Simulation summary

| compound | space group | case | functional | result | measured |
|---|---|---|---|---|---|
| monoclinic Ni₂YC₂ | #6 | - | r2SCAN | energy of formation -0.32 eV per atom | - |
| periclase (magnesium oxide) | - | - | r2SCAN0 | net moment 0.00 μB per atom | - |
| tetragonal perovskite bismuth cobaltite | - | - | r2SCAN | calculated least direct gap 1.68 eV | - |
| rhombohedral LaAlO₃ (lanthanum aluminate) | #148 | - | r2SCAN | shear modulus 48 GPa; Young's modulus 130 GPa | - |
| Ti5NbC5 | C2/m | - | r2SCAN | shear modulus 167 GPa; Young's modulus 406 GPa | - |
| triclinic Be₃Zn₃Se₄S₂ | #1 | - | r2SCAN | volume 18.8 Å³ per atom | - |
| hexagonal Ni₂Ge₃ | #194 | no spin | r2SCAN | energy of formation -0.17 eV per atom | - |
| monoclinic Cu₂O₅Se | #15 | - | r2SCAN+U | bulk modulus 105 GPa | - |
| orthorhombic CrTaTi | #63 | - | r2SCAN | largest atomic moment 1.83 μB; magnetisation 0.01 T; size of the spin polarisation at Fermi level 33 %; lead of parallel spins over the best other order -56 meV per magnetic atom | - |
| monoclinic P₃N₅ (triphosphorus pentanitride) | #14 | - | r2SCAN | density 3.09 g/cm³; energy above competing phases 26 meV/atom; cohesive energy 4.66 eV/atom | P3N5 (α): density = 2.77 g/cm³ |
| TiMnSi2 | Pbam | - | r2SCAN | energy of formation -0.58 eV per atom | - |
| monoclinic TiCeO₄ | #15 | - | r2SCAN | density 5.80 g/cm³; cohesive energy 6.83 eV/atom | - |
| triclinic Sn₂Pb₂Ba₃Ge₂ | #2 | - | r2SCAN+rVV10 | net moment 0.00 μB per atom | - |
| GeV2Se5 | C2/m | - | r2SCAN+rVV10 | energy of formation -0.69 eV per atom | - |
| rhombohedral FeNaO₃ | #148 | - | r2SCAN | bulk modulus 98 GPa | - |
| monoclinic FeWSi₂ | #4 | - | r2SCAN | energy of formation -0.14 eV per atom | - |
| orthorhombic AlIrMn₃ | #19 | - | r2SCAN | net moment 0.00 μB per atom | - |
| monoclinic RhGa₂CuS₅ | #8 | - | r2SCAN+rVV10 | density 4.54 g/cm³; energy above competing phases 6 meV/atom; cohesive energy 4.21 eV/atom | - |
| tetragonal NbCuLi₂S₄ | #82 | - | HSE06 | calculated band gap 2.12 eV | - |
| rhombohedral BiPt₃IrHfSc₃Sb₃ | #160 | - | r2SCAN | net moment 0.00 μB per atom | - |
| monoclinic InAuBaO₄ | #12 | - | r2SCAN | volume 19.1 Å³ per atom | - |
| orthorhombic AlFeO₃ | - | - | r2SCAN+U | energy of formation -2.53 eV per atom | - |
| tetragonal ZnSiP₂ (zinc silicon phosphide) | #115 | - | r2SCAN | calculated band gap 1.00 eV | ZnSiP2 (I-42d): band gap = 2.08 eV (300 K, pseudodirect, reflectance spectra) |
| monoclinic RuHfCa₂O₆ | #9 | - | r2SCAN | density 6.29 g/cm³; energy above competing phases 17 meV/atom; cohesive energy 6.23 eV/atom | - |
| monoclinic RuCaSiSe₅ | #7 | - | r2SCAN | volume 24.8 Å³ per atom | - |
| monoclinic Fe₂CoF₈ | #12 | - | r2SCAN+U | density 3.72 g/cm³; energy above competing phases 50 meV/atom | - |
| orthorhombic TaSc₂LiO₆ | #31 | - | r2SCAN | energy of formation -3.40 eV per atom | - |
| isokite (CaMgPO₄F) | - | (100) facet | r2SCAN | surface energy 0.57 J/m² | - |
| BiAl(BO3)2 | C2 | - | r2SCAN | shear modulus 20 GPa; Young's modulus 50 GPa | - |
| YB3C3 | Pm-3n | - | HSE06 | calculated least direct gap 2.27 eV | - |
| orthorhombic CuBSeS | #24 | - | AFQMC on cohesion (with the RPA's size correction) | cohesive energy by AFQMC 4.19 eV per atom; share of the cohesive energy that comes from correlation 45 % | - |
| fcc cobalt monohydride | - | (100) facet | r2SCAN | ionization potential 3.75 eV | - |